{"formula": "In2SrGeN4", "sg": "I-42m, tetragonal", "xc": "HSE", "calculated least direct gap [eV]": 1.29, "calculated band gap with spin-orbit coupling [eV]": 1.29}
{"formula": "MgNa2SbBr", "sg": "P4/nmm, tetragonal", "xc": "optB86b-vdW", "calculated least direct gap [eV]": 1.24}